At the r2SCAN meta-GGA level, F incorporated on the O sublattice adjacent to Sr incorporated on the Hf sublattice (F_{O}–Sr_{Hf}) in monoclinic hafnia (P2_1/c) (remark: the host may rearrange around F_O–Sr_Hf(+2); a lower state of F_O–Sr_Hf(+2) may be missing; the host may rearrange around Sr_Hf(+1)) shows a binding energy (positive if they attract) (F_O(+1) + Sr_Hf(+1) → F_O–Sr_Hf(+2)) of 0.14 eV.